With r2SCAN meta-GGA, we obtain for Mn<sub>2</sub>Y<sub>2</sub>C<sub>3</sub> (C2/m, No. 12) (remark: metallic, and in good metals electrons carry most of the heat) a bulk over shear modulus of 1.77, a longitudinal sound speed of 6.42 km/s, a transverse sound speed of 3.64 km/s, a mean sound speed of 4.05 km/s, a Debye temperature of 508 K and a minimum lattice thermal conductivity of 1.4 W/(m K). Calculations on Cs2CdBrCl3 (Immm) with r²SCAN+rVV10 yield an electron mass (along b) of 0.38 m_e, an electron mass (along a) of 0.42 m_e and an electron mass (along c) of 1.1 m_e. Calculations on Y3SiN (Cmcm) with r2SCAN meta-GGA (remark: metallic, and in good metals electrons carry most of the heat) yield a bulk over shear modulus of 1.62, a longitudinal sound speed of 5.95 km/s, a transverse sound speed of 3.46 km/s, a mean sound speed of 3.84 km/s, a Debye temperature of 415 K and a minimum lattice thermal conductivity of 0.95 W/(m K). Calculations on Pt<sub>2</sub>B (Pnma, No. 62) with r2SCAN meta-GGA yield an interband ε2 (3 eV) of 13 and an interband ε2 (5 eV) of 9.5. With r²SCAN+rVV10, we obtain for GdTl<sub>3</sub>S<sub>3</sub> (P2<sub>1</sub>/m, No. 11) an electron density of states mass of 0.54 m_e, an effective density of conduction states at 300 K of 1e+19 per cm³, a distance to the next conduction band of its spin of 0.00 eV, a hole mass of 0.50 m_e, a hole density of states mass of 0.93 m_e and an effective density of valence states at 300 K of 2.3e+19 per cm³. Calculations on InCuNiY (F-43m, No. 216) with r2SCAN meta-GGA yield an electrons per atom (filled shells, Y 4d) of 2.4, a band centre from the Fermi level (filled shells, Y 4d) of -2.40 eV, an electrons per atom (filled shells, Ni 3d) of 8.9, a band centre from the Fermi level (filled shells, Ni 3d) of -1.45 eV, an electrons per atom (filled shells, Cu 3d) of 9.7 and a band centre from the Fermi level (filled shells, Cu 3d) of -3.20 eV. Calculations on Zn<sub>4</sub>RuY<sub>2</sub> (P4/nmm, No. 129) with r2SCAN meta-GGA yield a wavelength (dip in reflectance) of 530 nm and a reflectance (dip in reflectance) of 51 %. Calculations on FeTaTe3 (P21/m) with r²SCAN+rVV10 yield an electrons per atom (filled shells, Fe 3d) of 6.7, a band centre from the valence band top (filled shells, Fe 3d) of -3.02 eV, an electrons per atom (filled shells, Ta 5d) of 4.0, a band centre from the valence band top (filled shells, Ta 5d) of -2.73 eV, an electrons per atom (filled shells, Te 5s) of 1.8 and a band centre from the valence band top (filled shells, Te 5s) of -11.48 eV. Calculations on rock-salt CsF (Fm-3m) with r2SCAN meta-GGA yield a bulk over shear modulus of 2.43, a longitudinal sound speed of 2.94 km/s, a transverse sound speed of 1.52 km/s, a mean sound speed of 1.70 km/s, a Debye temperature of 168 K and a minimum lattice thermal conductivity of 0.37 W/(m K). Experimentally, it has a Debye temperature of 245 K. Calculations on PtPdSr<sub>4</sub> (P4/mmm, No. 123) with r2SCAN meta-GGA yield a volume of 33.8 Å³/atom. With r2SCAN meta-GGA, we obtain for In<sub>5</sub>NiZr (P4/mmm, No. 123) a shear modulus of 25.9 GPa, a Young's modulus of 70.6 GPa, a Poisson ratio of 0.36, a density of 8.15 g/cm³, a hydrostatic bulk modulus of 85.2 GPa and a universal anisotropy index of 0.93. With r²SCAN+U, we obtain for MgCrP2O7 (C2) an electron density of states mass of 5.9 m_e, an effective density of conduction states at 300 K of 3.6e+20 per cm³, a distance to the next conduction band of its spin of 1.53 eV, a hole mass of 14 m_e, a hole density of states mass of 11 m_e and an effective density of valence states at 300 K of 9e+20 per cm³. Calculations on GaSrO<sub>2</sub>Cl (C2/m, No. 12) with r²SCAN shifted to the HSE06 gap yield an onset of direct absorption at 1 per μm of 5.56 eV, a calculated onset above band gap of 0.46 eV, an onset of direct absorption at 10 per μm of 6.00 eV, a direct absorption at 589 nm of 0.00 per μm and an efficiency of an ideal solar cell 0.5 μm thick by direct absorption of 0.0 %. Calculations on PdEu<sub>2</sub>Si<sub>3</sub> (P6/mmm, No. 191) with r2SCAN meta-GGA yield a net magnetic moment of 1.16 μB/atom. With r2SCAN meta-GGA, we obtain for ZrPS (Immm, No. 71) a mean Bader basin volume (Zr) of 12.5 Å³, a mean Bader basin volume (P) of 20.8 Å³ and a mean Bader basin volume (S) of 21.1 Å³. Calculations on In2TeS2 (I41md) with r²SCAN+rVV10 yield a mean Bader charge (In) of 1.14 e, a mean Bader charge (Te) of -0.50 e and a mean Bader charge (S) of -0.89 e.